Calculated properties

crystal & system & functional & remark & net adsorbate charge (Bader partitioning of the electron density) [e] & Δφ on adsorption [eV] & highest-frequency harmonic mode of the adsorbate [cm^-1] \\
\hline
NH₃/Ru(0001) with 1.9 acac nm⁻² preadsorbed & 1.59 nm² cell, acac: acetylacetonate & rev-vdW-DF2 & - & 0.21 & -0.19 & 3308 \\
CN on C-precovered Mo(321) (9.0 C/nm²) & slab area 1.11 × 10⁻¹⁴ cm² per cell & rev-vdW-DF2 & the surface itself rearranges; the layer rearranges into a higher form than its reference, and a lower one may exist; the search may have missed a lower arrangement of the layer; may include a further rebuilding of the surface & -1.09 & 0.26 & 1512 \\